Calculated properties

Compound	Case	Functional	Remark	Work function of the uncoated surface [eV]
pristine RuAl(110)	ordered monolayer of the thiol C6H5F9S (R-SH → RS* + ½ H2, R = 1H,1H,2H,2H-perfluorohexyl), 2.66 molecules per square nanometre, with 1 in the computational cell	optB88-vdW on rev-vdW-DF2 geometries	not checked against measurements; r2SCAN+rVV10's magnetism here may be an artefact; noisy by about 0.05 eV	4.91
bare (111)-oriented iridium surface	ordered monolayer of the phosphonic acid C6H7O3P (R-PO(OH)2 → RPO3H* + ½ H2, R = phenyl), 5.24 molecules per square nanometre, with 2 in the computational cell	r2SCAN+rVV10 on rev-vdW-DF2 geometries	not checked against measurements	5.63
pristine RuO2(110)	ordered monolayer of the amine C8H19N (R-NH2 → RNH2*, R = octyl), 5.1 molecules per square nanometre, with 2 in the computational cell	BEEF-vdW on rev-vdW-DF2 geometries	not checked against measurements; r2SCAN+rVV10's magnetism here may be an artefact	5.78
pristine ZrN(100)	ordered monolayer of the phosphonic acid C8H19O3P (R-PO(OH)2 → RPO3H* + ½ H2, R = octyl), 3.82 molecules per square nanometre, with 2 in the computational cell	optB88-vdW on rev-vdW-DF2 geometries	not checked against measurements; noisy by about 0.05 eV	2.70
bare (111)-oriented platinum surface	ordered monolayer of the alcohol C12H26O (R-OH → RO* + ½ H2, R = dodecyl), 5 molecules per square nanometre, with 1 in the computational cell	optB88-vdW on rev-vdW-DF2 geometries	not checked against measurements; noisy by about 0.05 eV	5.99
bare Ni(111)	ordered monolayer of the carboxylic acid C12H24O2 (R-COOH → RCOO* + ½ H2, R = undecyl), 5.5 molecules per nm², 2 per cell	optB88-vdW on rev-vdW-DF2 geometries	not checked against measurements; noisy by about 0.05 eV	5.39
bare (111)-oriented aluminum surface	ordered monolayer of the thiol C10H5F17S (R-SH → RS* + ½ H2, R = 1H,1H,2H,2H-perfluorodecyl), 2.9 molecules per square nanometre, with 1 in the computational cell	optB88-vdW on rev-vdW-DF2 geometries	not checked against measurements; noisy by about 0.05 eV	4.20
bare WC(0001), ending in W	ordered monolayer of the carboxylic acid C9H18O2 (R-COOH → RCOO* + ½ H2, R = octyl), 3.9 molecules per square nanometre, with 2 in the computational cell	BEEF-vdW on rev-vdW-DF2 geometries	not checked against measurements	5.11